Relaxed structures from a DFT study of these cases:
- a Si vacancy with added 3 H near the interface of HfSiO4 on Si(001)
- a Si vacancy near the interface of HfSiO4 on Si(001)

They can include metastable forms and reference structures, such as a clean host or a free molecule. Learned potentials proposed many of the starting structures, and made any amorphous part.

A periodic cell (H7Hf19O88Si122, net moment 1 μB), relaxed in r2SCAN:
236
Lattice="10.8885 0 0 0 10.8885 0 -1.2979 0.0441 32.6726" pbc="T T T"
O 9.255 1.422 0.133
O 1.223 3.932 0.053
O 3.605 6.809 0.068
Si 0.265 5.214 0.449
Si 4.839 5.766 0.433
Si 5.642 10.239 0.438
Si 8.115 2.494 0.628
Si 7.449 8.643 0.609
Si 10.36 0.341 0.684
Si 2.297 2.877 0.736
Si 2.562 7.918 0.719
Si 9.344 4.172 1.723
Si 6.496 1.228 1.761
Si 6.471 6.864 1.779
Si 3.858 9.522 1.843
Si 3.86 4.141 1.895
Si 9.204 9.559 1.872
Si 1.058 1.405 2.032
Si 1.119 6.715 2.054
Si 5.206 2.675 3.143
Si 7.905 5.479 3.077
Si 10.574 8.162 3.213
Si 2.482 10.877 3.218
Si 7.872 0.013 3.271
Si 10.597 2.835 3.278
Si 5.142 8.139 3.263
Si 2.522 5.416 3.377
Si 6.582 4.075 4.486
Si 3.823 1.372 4.567
Si 9.245 1.413 4.59
Si 9.208 6.804 4.555
Si 1.099 9.514 4.558
Si 6.515 9.516 4.606
Si 1.097 4.087 4.675
Si 3.845 6.816 4.682
Si 10.633 0.021 5.907
Si 7.898 2.756 5.941
Si 5.237 5.417 5.928
Si 10.593 5.474 5.948
Si 5.162 10.893 5.945
Si 2.459 2.694 5.973
Si 2.447 8.185 5.97
Si 7.877 8.153 5.952
Si 1.095 1.339 7.333
Si 6.539 1.37 7.279
Si 3.842 4.08 7.282
Si 9.259 4.098 7.325
Si 1.079 6.82 7.298
Si 6.549 6.783 7.337
Si 3.807 9.546 7.335
Si 9.266 9.538 7.262
Si 5.19 2.719 8.637
Si 2.463 5.449 8.623
Si -0.266 8.189 8.633
Si 7.903 10.889 8.627
Si -0.267 2.723 8.679
Si 7.909 5.44 8.71
Si 5.172 8.162 8.68
Si 2.452 10.887 8.718
Si 9.237 1.348 10.021
Si 3.853 1.385 10.024
Si 6.526 4.048 10.035
Si 1.131 4.094 10.01
Si 3.79 6.795 10.027
Si 9.294 6.838 10.011
Si 1.074 9.502 10.046
Si 6.565 9.532 10.02
Si 5.213 0.015 11.383
Si 7.865 2.676 11.411
Si 2.519 2.762 11.381
Si 5.151 5.415 11.363
Si -0.229 5.473 11.351
Si 2.431 8.135 11.419
Si 7.942 8.18 11.38
Si -0.297 10.872 11.378
Si 1.131 1.359 12.627
Si 9.284 4.086 12.641
Si 6.601 6.722 12.637
Si 3.787 9.581 12.652
Si 3.84 4.113 12.832
Si 1.076 6.784 12.821
Si 9.243 9.548 12.808
Si 6.502 1.344 12.854
H 5.789 7.594 13.519
Si -0.203 2.74 13.921
Si 2.467 0.03 14.015
Si 7.905 5.365 14.027
Si 5.165 2.743 14.242
Si 2.44 5.436 14.216
Si -0.301 8.166 14.162
Si 7.885 10.888 14.227
H 4.162 7.828 14.526
H 5.655 9.032 14.875
Si 9.334 1.479 15.294
Si 1.041 4.016 15.431
Si 9.097 6.823 15.42
Si 1.151 9.576 15.402
Si 3.681 1.381 15.514
Si 6.609 4.093 15.567
Si 3.738 6.859 15.592
Si 6.629 9.636 15.841
Si -0.133 0.205 16.606
Si -0.497 5.312 16.594
Si 5.627 5.947 16.632
Si 8.359 2.988 16.803
Si 2.015 2.437 16.902
Si 7.345 7.579 16.881
Si 2.711 8.562 16.861
Si 4.911 10.84 16.888
O 9.359 4.221 17.271
O 0.909 1.259 17.386
O 3.856 9.661 17.542
H 9.972 10.342 17.618
O 0.325 6.2 17.679
H 5.222 5.611 18.023
O 8.204 2.048 18.099
O 5.305 0.901 18.166
O 2.027 8.285 18.323
O 2.366 2.981 18.387
O 7.636 7.511 18.497
Hf 0.554 7.183 19.327
O 3.115 0.66 19.672
Si 4.744 1.031 19.665
O 9.886 8.58 19.786
O -0.331 0.46 19.856
Hf 3.158 9.437 19.929
Hf 8.818 1.732 19.965
Hf 1.493 2.117 20.003
O 9.793 5.896 20.017
O 4.132 7.757 20.094
O -0.144 3.272 20.154
O 7.492 0.394 20.311
O 5.061 2.468 20.299
O 4.317 5.066 20.266
O 1.929 6.267 20.319
Hf 8.218 7.295 20.373
O 1.24 9.215 20.41
O 8.295 3.648 20.451
Si -0.258 9.854 20.536
O 5.177 10.556 20.498
Si 9.685 4.398 20.729
Si 3.497 6.392 20.739
Si 4.206 3.652 21.045
O 2.663 3.206 21.115
O 7.571 8.992 21.276
Si 6.602 10.372 21.453
O 7.025 6.232 21.669
O 1.363 0.967 21.914
O 9.311 1.682 22.118
O 3.153 9.781 22.083
O -0.673 9.927 22.094
O 9.928 4.739 22.305
O 3.592 6.596 22.32
O 9.275 7.37 22.355
O 4.863 3.919 22.536
O 5.719 9.254 22.622
Si 2.647 0.317 22.741
O 6.898 0.576 22.665
O 3.815 1.377 22.933
Si 7.998 1.68 23.133
Si 9.641 6.045 23.232
Hf 7.328 8.014 23.207
Hf -0.204 0.413 23.335
Hf 6.53 5.055 23.345
Hf 4.113 8.206 23.339
O 7.3 3.116 23.381
O 5.717 6.974 23.913
O 2.063 8.004 24.036
O 8.231 5.913 24.069
O 1.835 10.919 24.128
Hf 4.57 2.69 24.221
O 0.029 6.19 24.187
O 8.884 1.011 24.366
O 7.825 9.15 24.672
Si 1.326 6.825 24.892
O 5.664 1.296 25.029
O -0.25 10.032 24.969
O 5.613 4.393 25.187
O 2.426 5.67 25.221
O 3.962 9.221 25.176
O 3.002 3.119 25.342
Hf 1.732 9.436 25.738
Hf 8.847 10.33 25.808
Si 2.517 4.396 26.217
O 0.945 7.683 26.213
Si 5.899 1.096 26.593
Si 4.523 9.264 26.7
O 7.439 0.691 26.933
O 1.057 4.279 26.941
O -1.06 1.18 26.96
O 5.647 8.156 27.066
O 5.064 10.721 27.101
Hf 5.704 4.423 27.227
O 1.198 10.625 27.238
O 5.602 2.494 27.31
O 8.973 9.178 27.412
O 3.577 4.618 27.455
O 3.154 9.096 27.531
O 7.625 4.709 27.742
Si 0.203 0.778 27.829
O 1.131 2.016 28.4
Si 5.799 7.649 28.626
Hf 8.404 1.098 28.691
O 5.189 6.141 28.653
Hf 0.596 4.093 28.788
O 9.566 3.204 28.9
Si 8.47 8.892 28.912
Si 8.644 4.598 28.994
O 7.383 7.677 29.002
O 3.544 0.848 29.057
O -0.925 5.61 29.061
O -0.593 0.305 29.195
O 5.248 3.806 29.549
O 7.838 10.266 29.479
Si 2.315 1.695 29.577
O 1.618 5.714 29.644
O 4.907 8.568 29.589
Hf 3.676 5.045 29.702
Hf 3.349 9.78 29.665
O 7.167 2.075 29.791
O -1.085 8.507 29.822
O 2.408 3.307 29.898
O 1.62 8.767 29.928
O 7.72 4.553 30.336
Si 6.544 3.402 30.436
Hf 0.178 7.014 30.398
O 1.586 0.659 30.602
Hf 0.201 10.094 30.739
O 3.988 5.38 31.588
O 3.859 10.264 31.561
O -0.946 6.092 31.72
H 6.578 8.286 31.913
O 6.113 3.189 31.97
O -1.035 10.784 32.043
O 0.408 8.417 32.059
H 1.707 2.217 32.321

A periodic cell (H7Hf19O88Si122, net moment 1 μB), relaxed in r2SCAN:
236
Lattice="10.8885 0 0 0 10.8885 0 -1.2979 0.0441 32.6726" pbc="T T T"
O 1.19 3.92 0.048
O 9.231 1.406 0.127
O 3.579 6.795 0.063
Si 0.242 5.21 0.44
Si 4.816 5.756 0.432
Si 5.621 10.228 0.438
Si 8.095 2.481 0.621
Si 7.421 8.626 0.608
Si 10.34 0.327 0.672
Si 2.264 2.865 0.732
Si 2.543 7.91 0.717
Si 9.318 4.162 1.718
Si 6.471 1.218 1.754
Si 6.442 6.851 1.783
Si 3.835 9.51 1.845
Si 3.831 4.127 1.887
Si 9.18 9.545 1.863
Si 1.028 1.391 2.03
Si 1.092 6.708 2.047
Si 5.173 2.659 3.137
Si 7.873 5.461 3.076
Si 10.542 8.147 3.208
Si 2.449 10.861 3.217
Si 10.564 2.82 3.275
Si 5.114 8.123 3.266
Si 7.843 10.886 3.263
Si 2.489 5.401 3.368
Si 6.545 4.057 4.484
Si 3.789 1.357 4.564
Si 9.209 1.396 4.586
Si 9.174 6.79 4.551
Si 1.062 9.497 4.557
Si 6.485 9.503 4.604
Si 1.065 4.072 4.669
Si 3.81 6.795 4.677
Si 7.856 2.733 5.938
Si 5.192 5.39 5.928
Si 10.558 5.458 5.942
Si 5.127 10.877 5.943
Si 10.59 10.889 5.907
Si 2.421 2.677 5.97
Si 7.842 8.136 5.95
Si 2.414 8.166 5.963
Si 1.054 1.319 7.326
Si 6.5 1.35 7.284
Si 3.804 4.048 7.292
Si 9.219 4.08 7.312
Si 1.047 6.802 7.29
Si 6.5 6.767 7.326
Si 3.768 9.528 7.331
Si 9.223 9.519 7.271
Si 2.424 5.43 8.62
Si -0.294 8.171 8.627
Si 7.848 10.864 8.641
Si -0.313 2.7 8.667
Si 5.138 2.673 8.658
Si 7.856 5.416 8.687
Si 5.132 8.147 8.679
Si 2.407 10.866 8.711
Si 9.189 1.332 10.016
Si 6.481 4.027 10.025
Si 1.086 4.07 9.994
Si 3.74 6.79 10.023
Si 9.242 6.817 9.972
Si 1.037 9.486 10.05
Si 6.498 9.52 10.046
Si 3.813 1.315 10.054
Si -0.315 5.432 11.309
Si 5.12 5.419 11.342
Si 7.801 2.64 11.405
Si 2.468 2.729 11.36
Si 2.394 8.132 11.428
Si 7.92 8.167 11.354
Si -0.339 10.863 11.374
Si 5.094 10.792 11.472
Si 1.099 1.329 12.634
Si 9.234 4.04 12.63
Si 6.619 6.687 12.605
Si 0.972 6.779 12.739
Si 6.42 1.31 12.841
Si 3.82 4.083 12.78
Si 9.203 9.535 12.803
Si 3.776 9.373 12.871
H 5.835 7.538 13.539
Si -0.267 2.693 13.907
Si 2.276 5.33 14.035
Si 7.885 5.34 14.014
Si 2.416 10.88 14.018
Si 5.129 2.755 14.234
Si -0.331 8.161 14.154
Si 7.8 10.854 14.21
H 2.976 6.347 15.016
Si 4.212 7.629 15.115
H 5.518 8.934 15.091
Si 9.224 1.482 15.297
Si 0.965 3.993 15.418
Si 9.057 6.831 15.393
Si 1.077 9.583 15.437
Si 3.638 1.392 15.483
Si 6.52 4.164 15.566
Si 6.627 9.662 15.942
Si 5.545 6.13 16.459
Si -0.221 0.221 16.603
Si -0.544 5.328 16.573
Si 8.277 3.033 16.807
Si 2.806 8.676 16.797
Si 4.908 0.068 16.917
Si 1.976 2.43 16.876
Si 7.359 7.572 16.917
O 0.861 1.264 17.332
O 9.31 4.245 17.253
O 0.3 6.205 17.644
O 3.82 9.832 17.623
H 9.889 10.389 17.642
H 4.843 5.878 17.75
O 8.165 2.092 18.106
O 5.322 1.033 18.168
O 2.204 8.149 18.227
O 2.339 2.979 18.354
O 7.674 7.482 18.518
Hf 0.632 7.218 19.255
O 3.163 0.735 19.716
Si 4.784 1.102 19.684
O -0.307 0.51 19.83
O 9.946 8.595 19.757
Hf 3.249 9.48 19.87
Hf 8.847 1.776 19.953
Hf 1.532 2.163 20.024
O 9.862 5.93 20.025
O 4.193 7.8 20.135
O -0.111 3.306 20.162
O 1.305 9.297 20.221
O 7.538 0.42 20.299
O 5.121 2.523 20.336
O 4.368 5.114 20.262
O 1.968 6.309 20.304
Hf 8.287 7.309 20.389
O 8.335 3.691 20.451
Si -0.201 9.891 20.471
O 5.227 10.593 20.462
Si 9.727 4.437 20.736
Si 3.532 6.43 20.74
O 2.705 3.271 21.108
Si 4.251 3.709 21.055
O 7.623 9.02 21.27
Si 6.647 10.396 21.436
O 7.078 6.255 21.678
O 1.393 1.015 21.909
O 3.169 9.81 22.046
O -0.557 9.928 22.043
O 9.341 1.69 22.103
O 9.954 4.767 22.316
O 3.601 6.609 22.325
O 9.312 7.402 22.374
O 4.891 3.966 22.552
O 5.748 9.279 22.591
Si 2.678 0.343 22.718
O 6.927 0.6 22.65
O 3.846 1.404 22.919
Si 8.031 1.7 23.122
Si 9.671 6.072 23.245
Hf 7.35 8.041 23.197
Hf -0.17 0.419 23.31
Hf 4.134 8.234 23.312
O 7.341 3.139 23.372
Hf 6.571 5.078 23.356
O 5.738 7.002 23.895
O 2.09 8.022 24.028
O 1.866 0.046 24.105
O 8.263 5.942 24.085
Hf 4.588 2.717 24.218
O 0.059 6.205 24.201
O 8.918 1.024 24.349
O 7.839 9.18 24.663
Si 1.359 6.844 24.892
O -0.222 10.043 24.947
O 5.687 1.321 25.015
O 5.642 4.411 25.19
O 2.456 5.689 25.226
O 3.991 9.238 25.158
O 3.019 3.135 25.338
Hf 1.761 9.457 25.723
Hf 8.877 10.349 25.796
Si 2.532 4.41 26.216
O 0.979 7.707 26.209
Si 5.921 1.111 26.579
Si 4.546 9.278 26.685
O 7.461 0.708 26.917
O 1.071 4.292 26.936
O -1.04 1.193 26.951
O 5.662 8.164 27.057
O 5.086 10.735 27.084
Hf 5.718 4.433 27.231
O 1.216 10.64 27.223
O 5.616 2.504 27.303
O 8.99 9.19 27.398
O 3.589 4.625 27.458
O 3.175 9.114 27.514
O 7.637 4.715 27.747
Si 0.22 0.788 27.822
O 1.145 2.026 28.396
Si 5.811 7.66 28.618
Hf 8.418 1.107 28.68
O 5.198 6.153 28.652
Hf 0.608 4.1 28.783
O 9.579 3.207 28.899
Si 8.484 8.9 28.897
Si 8.655 4.599 28.998
O 7.396 7.686 28.989
O 3.554 0.854 29.058
O -0.917 5.613 29.06
O -0.579 0.309 29.184
O 5.259 3.817 29.541
O 7.85 10.274 29.463
Si 2.325 1.702 29.576
O 1.626 5.721 29.64
O 4.919 8.582 29.579
Hf 3.684 5.052 29.699
Hf 3.354 9.784 29.655
O 7.175 2.079 29.779
O -1.075 8.512 29.811
O 2.418 3.314 29.898
O 1.625 8.774 29.92
O 7.73 4.55 30.341
Si 6.551 3.401 30.43
Hf 0.181 7.016 30.396
O 1.59 0.667 30.598
Hf 0.206 10.099 30.734
O 3.981 5.379 31.59
O 3.845 10.254 31.558
O -0.95 6.092 31.714
H 6.544 8.265 31.911
O 6.104 3.18 31.959
O -1.045 10.782 32.031
O 0.403 8.42 32.053
H 1.668 2.203 32.314

A periodic cell (H7Hf19O88Si122, charge +1), relaxed in r2SCAN:
236
Lattice="10.8885 0 0 0 10.8885 0 -1.2979 0.0441 32.6726" pbc="T T T"
O 1.203 3.947 0.05
O 9.24 1.439 0.132
O 3.594 6.825 0.067
Si 0.25 5.234 0.435
Si 4.827 5.782 0.422
Si 5.629 10.257 0.427
Si 8.1 2.512 0.618
Si 7.434 8.661 0.6
Si 10.347 0.358 0.673
Si 2.28 2.893 0.726
Si 2.55 7.935 0.71
Si 6.478 1.247 1.749
Si 9.327 4.194 1.709
Si 6.452 6.886 1.773
Si 3.841 9.543 1.831
Si 3.843 4.159 1.885
Si 9.187 9.578 1.862
Si 1.04 1.425 2.025
Si 1.102 6.734 2.043
Si 5.188 2.694 3.129
Si 7.888 5.5 3.063
Si 2.465 0.007 3.205
Si 10.556 8.182 3.2
Si 7.853 0.034 3.258
Si 10.576 2.859 3.264
Si 5.122 8.165 3.253
Si 2.504 5.437 3.365
Si 6.561 4.098 4.469
Si 9.188 6.827 4.54
Si 1.079 9.536 4.543
Si 3.803 1.393 4.553
Si 9.223 1.436 4.573
Si 6.494 9.541 4.595
Si 1.076 4.11 4.66
Si 3.82 6.843 4.668
Si 5.14 0.032 5.935
Si 10.612 0.046 5.887
Si 7.875 2.78 5.925
Si 5.216 5.444 5.907
Si 10.57 5.497 5.935
Si 7.857 8.176 5.935
Si 2.436 2.715 5.955
Si 2.419 8.208 5.96
Si 9.243 9.566 7.238
Si 1.069 1.364 7.314
Si 6.521 1.401 7.268
Si 3.815 4.112 7.252
Si 9.238 4.12 7.309
Si 1.047 6.841 7.29
Si 6.527 6.807 7.318
Si 3.782 9.57 7.317
Si 7.889 0.029 8.609
Si 5.159 2.766 8.612
Si 2.432 5.464 8.606
Si -0.307 8.22 8.622
Si 2.424 0.023 8.694
Si -0.291 2.746 8.669
Si 7.885 5.465 8.7
Si 5.151 8.183 8.659
Si 3.82 1.435 9.977
Si 9.219 1.37 10.012
Si 1.104 4.114 10.002
Si 6.523 4.068 10.029
Si 3.76 6.821 9.993
Si 9.267 6.845 10.013
Si 1.041 9.525 10.018
Si 6.535 9.566 9.986
Si 5.194 0.093 11.31
Si 7.843 2.69 11.416
Si 2.493 2.779 11.369
Si 5.083 5.433 11.368
Si -0.244 5.497 11.363
Si 2.385 8.15 11.376
Si 7.902 8.24 11.395
Si -0.316 10.889 11.367
Si 6.699 6.6 12.515
Si 3.803 9.599 12.545
Si 1.126 1.357 12.617
Si 9.264 4.101 12.632
Si 6.489 1.341 12.848
Si 3.816 4.099 12.843
Si 1.085 6.791 12.828
Si 9.25 9.562 12.818
H 4.79 8.728 13.247
Si -0.212 2.739 13.931
Si 2.486 10.9 14.007
Si 7.878 5.378 14.092
Si 5.161 2.734 14.24
Si 2.44 5.427 14.234
Si -0.3 8.162 14.159
Si 7.875 10.879 14.227
H 4.404 7.588 14.575
H 5.749 8.914 14.884
Si 9.343 1.449 15.29
Si 1.048 3.993 15.434
Si 9.119 6.823 15.442
Si 1.181 9.543 15.389
Si 3.698 1.359 15.51
Si 6.607 4.045 15.597
Si 3.79 6.765 15.647
Si 6.666 9.591 15.848
Si -0.113 0.165 16.59
Si -0.481 5.289 16.604
Si 5.656 5.87 16.73
Si 8.382 2.948 16.81
Si 2.026 2.406 16.902
Si 7.364 7.543 16.92
Si 2.748 8.531 16.857
Si 4.937 10.81 16.876
O 9.357 4.205 17.26
O 0.918 1.23 17.352
O 3.883 9.636 17.505
H 9.991 10.3 17.598
O 0.339 6.184 17.675
O 8.225 2.011 18.099
H 5.32 5.507 18.128
O 5.334 0.864 18.153
O 2.053 8.256 18.305
O 2.372 2.952 18.38
O 7.664 7.486 18.522
Hf 0.578 7.168 19.333
O 3.139 0.639 19.654
Si 4.769 1.008 19.656
O -0.311 0.439 19.849
O 9.907 8.561 19.788
Hf 8.839 1.706 19.977
Hf 1.518 2.102 20.028
O 9.824 5.878 20.024
Hf 3.186 9.423 19.967
O 4.158 7.737 20.073
O -0.114 3.257 20.165
O 7.505 0.375 20.313
O 5.083 2.45 20.28
O 4.345 5.049 20.264
O 1.958 6.251 20.312
O 8.322 3.629 20.439
Hf 8.246 7.274 20.406
O 1.26 9.19 20.398
Si -0.238 9.835 20.536
O 5.194 10.537 20.499
Si 9.708 4.381 20.736
Si 3.526 6.377 20.734
Si 4.241 3.634 21.043
O 2.695 3.192 21.117
O 7.593 8.978 21.291
Si 6.619 10.355 21.464
O 7.044 6.214 21.68
O 1.384 0.949 21.908
O 9.328 1.661 22.113
O 3.167 9.766 22.087
O -0.645 9.91 22.093
O 9.936 4.72 22.313
O 3.619 6.592 22.312
O 9.296 7.354 22.364
O 4.892 3.897 22.534
O 5.732 9.239 22.627
Si 2.664 0.304 22.748
O 6.912 0.568 22.667
O 3.832 1.363 22.93
Si 8.017 1.669 23.134
Si 9.659 6.027 23.243
Hf 7.345 8 23.224
Hf -0.188 0.395 23.342
O 7.34 3.112 23.378
Hf 6.553 5.032 23.361
Hf 4.136 8.186 23.36
O 5.734 6.962 23.928
O 2.082 7.996 24.039
O 8.249 5.908 24.081
O 1.846 10.911 24.13
Hf 4.561 2.685 24.227
O 0.052 6.173 24.188
O 8.905 1.001 24.363
O 7.832 9.151 24.675
Si 1.344 6.816 24.895
O 5.666 1.3 25.028
O -0.239 10.019 24.972
O 5.617 4.379 25.183
O 2.449 5.666 25.22
O 3.973 9.224 25.179
O 2.995 3.109 25.347
Hf 1.742 9.429 25.747
Hf 8.857 10.327 25.815
Si 2.518 4.392 26.218
O 0.96 7.673 26.215
Si 5.905 1.098 26.593
Si 4.532 9.271 26.703
O 7.445 0.69 26.925
O 1.055 4.289 26.936
O -1.056 1.181 26.952
O 5.655 8.164 27.072
O 5.066 10.728 27.105
Hf 5.706 4.424 27.231
O 1.198 10.621 27.242
O 5.615 2.496 27.312
O 8.972 9.171 27.413
O 3.578 4.612 27.457
O 3.159 9.098 27.53
O 7.623 4.721 27.742
Si 0.206 0.783 27.825
O 1.132 2.024 28.392
Si 5.798 7.654 28.632
Hf 8.403 1.109 28.686
O 5.182 6.149 28.651
Hf 0.595 4.1 28.782
O 9.565 3.215 28.893
Si 8.465 8.898 28.914
Si 8.644 4.609 28.992
O 7.38 7.683 29.014
O 3.54 0.853 29.055
O -0.925 5.62 29.059
O -0.595 0.318 29.192
O 5.248 3.815 29.541
O 7.836 10.277 29.472
Si 2.313 1.703 29.573
O 1.618 5.724 29.639
O 4.901 8.574 29.593
Hf 3.672 5.052 29.695
Hf 3.343 9.786 29.654
O 7.169 2.083 29.794
O -1.089 8.52 29.823
O 2.405 3.315 29.896
O 1.612 8.776 29.924
O 7.72 4.562 30.335
Si 6.543 3.412 30.429
Hf 0.176 7.026 30.384
O 1.58 0.672 30.602
Hf 0.196 10.107 30.733
O 3.981 5.392 31.586
O 3.848 10.276 31.555
O -0.956 6.113 31.713
H 6.564 8.3 31.906
O 6.1 3.205 31.963
O -1.042 10.8 32.04
O 0.398 8.433 32.055
H 1.689 2.229 32.314

A periodic cell (H7Hf19O88Si122, charge +1), relaxed in r2SCAN:
236
Lattice="10.8885 0 0 0 10.8885 0 -1.2979 0.0441 32.6726" pbc="T T T"
O 9.247 1.413 0.132
O 1.214 3.922 0.053
O 3.601 6.801 0.072
Si 0.261 5.209 0.441
Si 4.835 5.758 0.428
Si 5.636 10.229 0.439
Si 8.108 2.487 0.621
Si 7.441 8.631 0.607
Si 10.353 0.333 0.677
Si 2.289 2.866 0.731
Si 2.557 7.911 0.714
Si 9.339 4.163 1.719
Si 6.49 1.22 1.756
Si 6.464 6.853 1.78
Si 3.852 9.509 1.846
Si 3.855 4.13 1.889
Si 9.198 9.549 1.866
Si 1.05 1.395 2.029
Si 1.113 6.707 2.05
Si 5.2 2.665 3.136
Si 7.898 5.466 3.073
Si 10.566 8.152 3.206
Si 2.473 10.866 3.213
Si 10.589 2.825 3.275
Si 5.133 8.123 3.264
Si 7.865 10.891 3.265
Si 2.517 5.407 3.369
Si 6.574 4.063 4.483
Si 9.199 6.795 4.547
Si 3.814 1.363 4.558
Si 9.235 1.402 4.586
Si 1.088 9.504 4.552
Si 6.506 9.507 4.598
Si 1.09 4.08 4.667
Si 3.835 6.799 4.685
Si 10.622 0.007 5.903
Si 7.887 2.743 5.939
Si 5.228 5.395 5.932
Si 10.586 5.466 5.938
Si 7.865 8.14 5.942
Si 5.153 10.884 5.935
Si 2.454 2.685 5.963
Si 2.436 8.176 5.964
Si 1.084 1.335 7.319
Si 6.526 1.356 7.276
Si 3.834 4.054 7.289
Si 9.25 4.093 7.313
Si 1.066 6.814 7.29
Si 6.536 6.774 7.329
Si 3.798 9.539 7.323
Si 9.244 9.527 7.253
Si 2.455 5.442 8.609
Si -0.291 8.176 8.622
Si 7.884 10.872 8.627
Si -0.276 2.716 8.666
Si 5.179 2.684 8.655
Si 7.9 5.431 8.698
Si 5.161 8.155 8.671
Si 2.444 10.882 8.702
Si 3.842 1.343 10.05
Si 9.216 1.348 10
Si 6.518 4.043 10.023
Si 1.124 4.091 9.989
Si 3.774 6.796 10.012
Si 9.269 6.832 10.011
Si 1.037 9.516 10.006
Si 6.543 9.515 10.027
Si 5.149 5.419 11.342
Si -0.245 5.456 11.334
Si 7.852 2.664 11.4
Si 2.51 2.764 11.364
Si 2.377 8.14 11.365
Si 7.922 8.172 11.395
Si 5.195 10.846 11.435
Si -0.315 10.882 11.357
Si 1.099 1.388 12.599
Si 9.276 4.073 12.627
Si 6.589 6.695 12.653
Si 3.684 9.547 12.695
Si 3.854 4.104 12.801
Si 1.041 6.806 12.78
Si 9.237 9.559 12.79
Si 6.495 1.337 12.853
H 5.78 7.488 13.603
H 4.224 8.618 13.755
Si -0.183 2.78 13.915
Si 2.409 0.09 14
Si 7.914 5.34 14.016
Si 2.479 5.491 14.136
Si -0.313 8.177 14.148
Si 7.91 0.022 14.216
Si 5.167 2.745 14.237
H 5.74 8.984 14.901
Si 9.361 1.495 15.28
Si 1.079 4.066 15.422
Si 9.091 6.82 15.392
Si 1.147 9.586 15.376
Si 3.679 1.393 15.5
Si 6.626 4.079 15.564
Si 3.644 6.695 15.762
Si 6.674 9.665 15.848
Si -0.127 0.212 16.604
Si -0.481 5.343 16.587
Si 5.667 5.95 16.619
Si 8.391 2.987 16.809
Si 2.031 2.457 16.902
Si 7.379 7.615 16.881
Si 2.707 8.598 16.854
Si 4.925 10.848 16.863
O 9.398 4.224 17.247
O 0.916 1.28 17.346
O 3.891 9.646 17.474
H 9.978 10.359 17.621
O 0.333 6.249 17.655
H 5.279 5.707 18.039
O 5.311 0.897 18.148
O 8.236 2.048 18.097
O 2.009 8.346 18.307
O 2.372 2.988 18.387
O 7.659 7.502 18.484
Hf 0.562 7.205 19.33
O 3.124 0.657 19.649
Si 4.753 1.034 19.651
O 9.889 8.596 19.781
O -0.31 0.463 19.855
Hf 8.835 1.732 19.979
Hf 1.511 2.13 20.027
O 9.814 5.905 20.006
O 4.145 7.767 20.038
Hf 3.165 9.451 19.988
O -0.124 3.282 20.154
O 4.342 5.073 20.246
O 7.497 0.401 20.305
O 5.069 2.473 20.278
O 1.956 6.276 20.276
O 8.314 3.656 20.434
Hf 8.229 7.297 20.383
O 1.241 9.195 20.434
Si -0.252 9.858 20.545
O 5.182 10.564 20.495
Si 9.701 4.408 20.723
Si 3.523 6.405 20.706
Si 4.232 3.663 21.037
O 2.686 3.223 21.117
O 7.576 8.998 21.27
Si 6.61 10.378 21.454
O 7.037 6.236 21.661
O 1.38 0.973 21.913
O 9.32 1.688 22.114
O 3.162 9.792 22.093
O -0.67 9.939 22.098
O 9.937 4.748 22.298
O 3.613 6.628 22.283
O 9.288 7.377 22.341
O 4.885 3.927 22.527
O 5.725 9.259 22.618
O 6.909 0.582 22.663
Si 2.659 0.332 22.755
O 3.831 1.388 22.927
Si 8.01 1.685 23.135
Si 9.655 6.056 23.226
Hf 7.34 8.02 23.208
Hf -0.193 0.418 23.348
O 7.322 3.125 23.378
Hf 6.548 5.054 23.353
Hf 4.133 8.203 23.358
O 5.729 6.978 23.914
O 2.083 8.006 24.037
O 1.844 0.044 24.137
O 8.245 5.933 24.062
Hf 4.577 2.702 24.224
O 0.044 6.202 24.176
O 8.899 1.016 24.364
O 7.833 9.162 24.663
Si 1.34 6.828 24.89
O 5.67 1.306 25.023
O -0.241 10.034 24.969
O 5.623 4.4 25.179
O 2.437 5.67 25.214
O 3.973 9.233 25.18
O 3.007 3.121 25.34
Hf 1.745 9.438 25.749
Hf 8.855 10.333 25.815
Si 2.52 4.398 26.216
O 0.957 7.684 26.211
Si 5.906 1.104 26.589
Si 4.533 9.275 26.705
O 7.445 0.696 26.926
O 1.059 4.282 26.935
O -1.055 1.177 26.956
O 5.655 8.165 27.069
O 5.068 10.733 27.1
Hf 5.709 4.432 27.231
O 1.196 10.617 27.247
O 5.609 2.503 27.303
O 8.972 9.173 27.409
O 3.58 4.62 27.453
O 3.16 9.102 27.53
O 7.626 4.716 27.743
Si 0.205 0.778 27.832
O 1.136 2.017 28.395
Si 5.801 7.654 28.629
Hf 8.404 1.102 28.69
O 5.186 6.147 28.651
Hf 0.598 4.093 28.783
O 9.567 3.206 28.896
Si 8.47 8.892 28.911
Si 8.646 4.6 28.994
O 7.384 7.678 29.007
O 3.55 0.848 29.059
O -0.923 5.611 29.059
O -0.594 0.312 29.198
O 5.252 3.812 29.541
O 7.838 10.268 29.472
Si 2.319 1.696 29.573
O 1.62 5.715 29.64
O 4.906 8.573 29.591
Hf 3.675 5.046 29.697
Hf 3.346 9.782 29.665
O 7.166 2.076 29.79
O -1.084 8.51 29.82
O 2.41 3.307 29.896
O 1.618 8.764 29.925
O 7.723 4.553 30.338
Si 6.545 3.404 30.432
Hf 0.177 7.013 30.39
O 1.589 0.656 30.596
Hf 0.201 10.092 30.733
O 3.988 5.376 31.587
O 3.85 10.257 31.567
O -0.946 6.09 31.718
H 6.568 8.271 31.912
O 6.109 3.188 31.966
O -1.035 10.778 32.042
O 0.407 8.414 32.058
H 1.696 2.203 32.316
